bare monoclinic HfO2(-111), surface Hf atom (bonded to 6 O, and to N of the adsorbate; 1.3 Å below the adsorbate-free surface's top heavy atom; one of 2 alike) beside reacted benzotriazole (split into C6H4N3 (on Hf) and H (on O)), coverage 0.76 per nm² | HSE06 ΔSCF on r2SCAN+rVV10 geometries (remark: its lab check passed, but had no case like this; other products may be lower; less sure for a transition metal in a compound) | XPS chemical shift of Hf 4f7/2 from the substrate component: -0.05 eV